{"formula": "scheelite lutetium orthovanadate", "case": "Pb substitutional on vanadium, 1 in 4", "xc": "r2SCAN+rVV10", "M_tot per cell [Bohr magnetons]": 1, "highest spin magnetic moment among all atomic sites [Bohr magnetons]": 0.185}
{"formula": "rhombohedral FrKCl2", "sg": "#166", "case": "neutral Cl vacancy, 28-atom cell", "xc": "GGA-PBEsol", "remark": "doubtful: the moment doesn't fit the electron count, so bands are partly filled on this k-mesh", "M_tot per cell [Bohr magnetons]": 0.750, "highest spin magnetic moment among all atomic sites [Bohr magnetons]": 0.022}
{"formula": "orthorhombic MgCu2SiS4", "sg": "#31", "case": "Mn substitutional on Cu, 1 in 8", "xc": "r²SCAN", "M_tot per cell [Bohr magnetons]": 4, "highest spin magnetic moment among all atomic sites [Bohr magnetons]": 3.656}
{"formula": "orthorhombic NiB4O7", "sg": "#63", "case": "Si substitutional on B (site 2 of 2), 1 in 16", "xc": "r²SCAN", "M_tot per cell [Bohr magnetons]": 7, "highest spin magnetic moment among all atomic sites [Bohr magnetons]": 1.584}
{"formula": "tetragonal Ga2AlBN4", "sg": "#111", "case": "neutral N interstitial, 32-atom cell", "xc": "PBEsol+SOC", "M_tot per cell [Bohr magnetons]": 1, "highest spin magnetic moment among all atomic sites [Bohr magnetons]": 0.452, "maximum absolute site-resolved orbital moment m_orb [Bohr magnetons]": 0.000}
{"formula": "monoclinic Cs2AgCl7", "sg": "#12", "case": "neutral Cl vacancy (4-fold site), 30-atom cell", "xc": "HSE06", "M_tot per cell [Bohr magnetons]": 1}
{"formula": "wolframite-type gallium tantalate", "case": "Cr substitutional on Ta, 1 in 8", "xc": "r2SCAN-L", "M_tot per cell [Bohr magnetons]": 1, "highest spin magnetic moment among all atomic sites [Bohr magnetons]": 0.948}
{"formula": "magnesium aluminate spinel", "case": "Lu substitutional on Mg, 1 in 8", "xc": "r²SCAN", "remark": "doubtful", "M_tot per cell [Bohr magnetons]": 0.149, "highest spin magnetic moment among all atomic sites [Bohr magnetons]": 0.002}
{"formula": "triclinic Li3IrO4", "sg": "#2", "case": "Na substitutional on Li (site 1 of 2), 1 in 18", "xc": "r2SCAN+D3(BJ)-ATM", "M_tot per cell [Bohr magnetons]": 0.000, "highest spin magnetic moment among all atomic sites [Bohr magnetons]": 0.913}
{"formula": "In3SeF7", "case": "O substitutional on F (site 1 of 3) in a sheet, 1 in 21", "xc": "r²SCAN", "M_tot per cell [Bohr magnetons]": 1, "highest spin magnetic moment among all atomic sites [Bohr magnetons]": 0.195}
{"formula": "sillimanite (Al2SiO5)", "case": "Zn substitutional on Si, 1 in 4", "xc": "MS0", "M_tot per cell [Bohr magnetons]": 2, "highest spin magnetic moment among all atomic sites [Bohr magnetons]": 0.712}
{"formula": "triclinic Ag2ZnSnS3Te", "sg": "#1", "case": "Bi substitutional on Te, 1 in 5", "xc": "r²SCAN", "M_tot per cell [Bohr magnetons]": 1, "highest spin magnetic moment among all atomic sites [Bohr magnetons]": 0.267}
{"formula": "Mg2VI6", "sg": "P-31m", "case": "neutral I vacancy, 27-atom cell", "xc": "rVV10", "M_tot per cell [Bohr magnetons]": 10, "highest spin magnetic moment among all atomic sites [Bohr magnetons]": 3.034}
{"formula": "orthorhombic B8N3P4As", "sg": "#25", "case": "Ge substitutional on B (site 1 of 6), 1 in 32", "xc": "LDA", "M_tot per cell [Bohr magnetons]": 0.925, "highest spin magnetic moment among all atomic sites [Bohr magnetons]": 0.396}
{"formula": "rhombohedral MgSc2MnO6", "sg": "#148", "case": "Cu substitutional on Mg, 1 in 4", "xc": "PBEsol+U", "M_tot per cell [Bohr magnetons]": 13, "highest spin magnetic moment among all atomic sites [Bohr magnetons]": 3.073}
{"formula": "BaO", "sg": "P42/mnm", "case": "La substituting for Ba, 1 in 16", "xc": "HSE06", "remark": "doubtful", "M_tot per cell [Bohr magnetons]": 0.250, "highest spin magnetic moment among all atomic sites [Bohr magnetons]": 0.005}
{"formula": "rhombohedral In4Ga2AlP7", "sg": "#160", "case": "neutral In vacancy (site 4 of 4), 42-atom cell", "xc": "AM05", "remark": "doubtful: the moment doesn't fit the electron count, so bands are partly filled on this k-mesh", "M_tot per cell [Bohr magnetons]": 1.137, "highest spin magnetic moment among all atomic sites [Bohr magnetons]": 0.531}
{"formula": "trigonal YScN2", "sg": "#164", "case": "C substitutional on N (next to 6 Y), 1 in 24", "xc": "MS1", "remark": "doubtful: the moment doesn't fit the electron count, so bands are partly filled on this k-mesh", "M_tot per cell [Bohr magnetons]": 0.625, "highest spin magnetic moment among all atomic sites [Bohr magnetons]": 0.212}
{"formula": "triclinic Hf2MoO6", "sg": "#2", "case": "W substitutional on Mo, 1 in 4", "xc": "HISS", "M_tot per cell [Bohr magnetons]": 8, "highest spin magnetic moment among all atomic sites [Bohr magnetons]": 1.626}
{"formula": "monoclinic sodium hexafluoroferrate (Na3FeF6)", "sg": "#14", "case": "neutral Fe vacancy, 40-atom cell", "xc": "r²SCAN", "M_tot per cell [Bohr magnetons]": 12, "highest spin magnetic moment among all atomic sites [Bohr magnetons]": 3.306}
{"formula": "monoclinic YScGa2N4", "sg": "#10", "case": "neutral Y vacancy, 32-atom cell", "xc": "MS-B86bl", "M_tot per cell [Bohr magnetons]": 3, "highest spin magnetic moment among all atomic sites [Bohr magnetons]": 0.296}
{"formula": "Rb5AuO2Po", "sg": "P4/mmm", "case": "neutral Rb vacancy (10-fold site), 36-atom cell", "xc": "vdW-DF-cx", "M_tot per cell [Bohr magnetons]": 1, "highest spin magnetic moment among all atomic sites [Bohr magnetons]": 0.117}
{"formula": "chalcopyrite silver aluminum sulfide", "case": "Ru substitutional on Al, 1 in 10", "xc": "PBEsol+SOC", "M_tot per cell [Bohr magnetons]": 1.006, "highest spin magnetic moment among all atomic sites [Bohr magnetons]": 0.582, "maximum absolute site-resolved orbital moment m_orb [Bohr magnetons]": 0.143}
{"formula": "tetragonal PbTiO3", "sg": "P4mm", "case": "C substituting for O (1-fold site), 1 in 18", "xc": "r²SCAN", "M_tot per cell [Bohr magnetons]": 2, "highest spin magnetic moment among all atomic sites [Bohr magnetons]": 0.914}